DFT results

| compound | symmetry | case | theory | remark | result |
|---|---|---|---|---|---|
| YGe3 | Cmcm | - | PET-MAD-S 1.6 (machine-learned potential) | - | cell volume per atom 20.6 A^3/atom |
| Ti3Co3Si2Ge | P-6, #174 | -2% biaxial strain in the (0001) plane | PBE | - | DOS near E_F (about ±0.2 eV) 0.672 states/eV per atom; E(ε) − E(0) 9.358 meV/atom; mean in-plane normal stress in the tension-positive convention -6.114 GPa |
| HfWO5 | Pmm2, #25 | +2% biaxial strain in the (001) plane | PBEsol | doubtful: the gap is so narrow that the bands may be inverted | m_e* 0.63 m₀ |
| Sn3SSe5 | P3m1 | +1% biaxial strain in the (0001) plane | PBE+D3(BJ) | - | cell volume per atom 25.3 A^3/atom |
| GaLu3O6 | R3 | - | SevenNet-l3i5 (machine-learned potential) | - | single-crystal elastic constant C44 65.30 GPa |
| MoSeTe | R3m | +2.4% biaxial strain in the (0001) plane, other dimensions held | LDA | without LO-TO splitting | highest optical phonon frequency at Γ 313 1/cm |
| Te2Ta2O9 | Fdd2, #43 | - | MACE-MPA-0 (machine-learned potential) | without LO-TO splitting | highest optical phonon frequency at Γ 856 1/cm |
| Y2In3BN6 | Cm | - | PET-MAD-S 1.6 (machine-learned potential) | - | cell volume per atom 14.6 A^3/atom |
| ZnFe2S4 | Fd-3m | - | RPBE | - | highest spin moment of any atom 1.003 μ_B |
| HgSiBi2 | P3m1 | on the lattice of CdSiBi2 | PBEsol | - | DOS near E_F (about ±0.2 eV) 0.513 states/eV per atom; average v_F 4.636 10⁵ m/s |
| SnPbSeTe | Pmn21, #31 | at 3 GPa | B3LYP | - | calculated E_g 1.22 eV |
| AgO4I | I-42m, #121 | -2% biaxial strain in the (001) plane | vdW-DF | - | E(ε) − E(0) 2.709 meV/atom; mean in-plane normal stress in the tension-positive convention -1.305 GPa |
| V2Se5 | Pmmn, #59 | - | PBE | doubtful: it includes the strain energy of another functional's geometry | ΔE relative to I4/mmm -104.7 meV/atom |
| VWN | P4/nmm, #129 | on the lattice of ZrWN | WC+SOC | - | DOS near E_F (about ±0.2 eV) 0.461 states/eV per atom |
| Te4Se5 | P1, #1 | - | PBE | doubtful: the gap is so narrow that the bands may be crossed or inverted | calculated direct band gap 0.029 eV |
| CrTaN2 | P4/mmm | no spin | WC | - | DOS near E_F (about ±0.4 eV) 1.017 states/eV per atom |